First-principles data

According to r2SCAN, the (010) face of Na2CdCl4 (Pbam) (top layer Cl, then Na) has an outward shift δz of outer Cl atoms with respect to mid-slab of -0.11 Å.